First-principles data

Calculations on a (101̄1)-oriented W₅B₂C₄ surface (P6₃/mmc, No. 194) with r2SCAN meta-GGA yield a specific surface energy of 3.81 J/m2.
With r2SCAN meta-GGA, we obtain for the (120) surface of CdZnO2 (Pmc21) a specific surface energy of 0.90 J/m2.
With r2SCAN+rVV10, we obtain for a (1 1 0)-oriented zinc-blende InP surface a specific surface energy of 0.85 J/m2. Experiment gives the (110) surface of InP (F-43m) a surface energy of 0.86 J/m² (single crystal, (110) face, indentation bend fracture).
With r2SCAN+rVV10, we obtain for the (01-2) surface of CsGe2Br5 (P1) a specific surface energy of 0.18 J/m2.
Calculations on the (21-1) surface of CuC2H6SeCl (P21/c) with r2SCAN+rVV10 yield a specific surface energy of 0.17 J/m2.
Calculations on a (1 1 1)-oriented BiFeO₃ surface (Pna2₁, No. 33) with r2SCAN+U yield a specific surface energy of 0.83 J/m2.
Calculations on a (011̄1)-oriented Li₄Ag₂Te₃ surface (P3̄m1, No. 164) with r2SCAN+D4 yield a specific surface energy of 0.31 J/m2.
With r2SCAN meta-GGA, we obtain for a (1 0 0)-oriented SrRhSi₃ surface (I4mm, No. 107) a specific surface energy of 1.00 J/m2.
With r2SCAN+rVV10, we obtain for a (0 0 1)-oriented Cs₂HgZn₂SiTe₆ surface (C2/c, No. 15) a specific surface energy of 0.23 J/m2.
With r2SCAN+rVV10, we obtain for a (1 2 3)-oriented Ag₂HgSnTe₄ surface (I4̄, No. 82) a specific surface energy of 0.42 J/m2.
With r2SCAN+D4, we obtain for a (1 0 1)-oriented TeO₂ surface (P2₁2₁2₁, No. 19) a specific surface energy of 0.61 J/m2.
Calculations on a (101̄1)-oriented Ni₂Ge surface (P6̄2m, No. 189) (spin polarisation off) with r2SCAN meta-GGA yield a specific surface energy of 1.52 J/m2.
Calculations on a (011̄8)-oriented Mg₂AlB₄O surface (R3̄m, No. 166) with r2SCAN meta-GGA yield a specific surface energy of 1.82 J/m2.
With r2SCAN meta-GGA, we obtain for a (0 1 3)-oriented Lu₂WO₆ surface (P2/c, No. 13) (remark: may be polar) a specific surface energy of 1.25 J/m2.
Calculations on a (112̄3)-oriented CaBiF₆ surface (R3̄, No. 148) with r2SCAN meta-GGA yield a specific surface energy of 0.23 J/m2.
Calculations on the (116) surface of CaFe2Co2 (I4/mmm) with r2SCAN meta-GGA (remark: perhaps lowered by a distortion) yield a specific surface energy of 1.49 J/m2.
Calculations on the (100) surface of (C2H6)(CH4)(HCl)2(PBrF2) (P1) with r2SCAN+rVV10 (remark: perhaps lowered by a distortion) yield a specific surface energy of 0.07 J/m2.
With r2SCAN meta-GGA, we obtain for a (1 0 0)-oriented TiVC₂ surface (Fd3̄m, No. 227) a specific surface energy of 1.53 J/m2.
Calculations on a (1 0 0)-oriented CrB₄ surface (Immm, No. 71) (spin polarisation off) with r2SCAN meta-GGA yield a specific surface energy of 3.18 J/m2.
Calculations on a (101̄2)-oriented Co₂AlSi₂ surface (P3m1, No. 156) (spin polarisation off) with r2SCAN meta-GGA yield a specific surface energy of 2.06 J/m2.
With r2SCAN meta-GGA, we obtain for a (1 0 2̄)-oriented ZnGaGeN₃ surface (P2₁, No. 4) (remark: may be polar) a specific surface energy of 1.75 J/m2.
Calculations on the (102) surface of TiNb4Al (P4/mmm) with DFT-LDA yield a specific surface energy of 2.41 J/m2.
With r2SCAN meta-GGA, we obtain for a (2 3 0)-oriented Ga₃AlN₄ surface (Pmn2₁, No. 31) a specific surface energy of 2.06 J/m2.
With DFT (PBEsol), we obtain for a (1 0 1)-oriented CaMnAlF₇ surface (P2/m, No. 10) a specific surface energy of 0.48 J/m2.